{"formula": "Y₆Ni₂₃", "sg": "P3m1", "xc": "r²SCAN", "volume [Å³/atom]": 14.1}
{"formula": "LaHf₂N₃", "sg": "P-3m1", "case": "face: (0 0 1)", "xc": "r²SCAN", "surface energy of the lowest termination of (001) [J/m²]": 1.69, "work function of the lowest termination of (001) [eV]": 3.12}
{"formula": "FePd₆Pb₂", "sg": "I4/mmm", "xc": "r²SCAN", "density [g/cm³]": 12.08, "energy above competing phases [meV/atom]": 35, "cohesive energy [eV/atom]": 4.11, "states at Fermi level [per eV per atom]": 0.35}
{"formula": "Ti₂Ge₃Si", "sg": "Pmma", "xc": "r²SCAN", "volume [Å³/atom]": 15.6}
{"formula": "La8Bi7IO32", "sg": "P1", "xc": "r²SCAN", "magnetic moment [μB/atom]": 0.00}
{"formula": "NiAu₈(3 0 1) surface", "sg": "I4/mmm", "case": "slab: large", "xc": "the study of adsorption in BEEF-vdW (on RPBE's structures)", "spread of the adsorption energy of COOH over BEEF-vdW's ensemble [eV]": 0.20, "spread of the adsorption energy of HCOO over BEEF-vdW's ensemble [eV]": 0.22, "spread of the adsorption energy of COOH less that of HCOO over BEEF-vdW's ensemble [eV]": 0.10}
{"formula": "SrNiSi₂O₆", "sg": "C2/c", "xc": "r²SCAN+U", "formation energy [eV/atom]": -2.87}
{"formula": "CuMnS2", "sg": "Pna21", "case": "(120) surface", "xc": "r²SCAN", "surface energy [J/m2]": 0.49}